DFT results

Calculations on the reaction Ge2H6(g) + Cl* → GeH3* + GeH3Cl(g) (exchange with a surface group; the two bonds swap partners) at a surface Si atom on chlorine-passivated silicon (001) surface with 2×1 periodicity (2.36 nm² cell) with HSE06-D3(BJ)//r²SCAN+rVV10 (remark: not checked against measurements) yield a pre-reaction adsorption energy, negative when bound of -0.31 eV and a best-site reaction energy including product desorption, from separated reactants to separated products (best of the sites found) of 0.00 eV.
Calculations on the etch step (*O)2SiF2 + HBr(g) → (*O)SiBrF2 + *OH (HBr breaking the Si-O back bond) on α-quartz SiO2(0001) with a geminal silanol density of 9.7 nm⁻² (1.44 nm² cell) with HSE06-D3(BJ)//r²SCAN+rVV10 with a ωB97M-V cluster correction (remark: not checked against measurements) yield an initial-state adsorption energy Ead (negative for binding) of -0.51 eV and a product energy relative to the separated reactants of 0.73 eV.
Calculations on the reaction SiCl2(g) + Cl* → SiCl3* (insertion in a surface bond) at a surface Si atom on Cl-passivated Si(001)-(2×1) with one Ge atom immediately below the reaction site (2.36 nm² cell) with ωB97M-V//r²SCAN+rVV10 with a CCSD(T) cluster correction (remark: not checked against measurements) yield a pre-reaction adsorption energy, negative when bound of -0.29 eV and a reaction energy from separated reactants to product of -1.63 eV.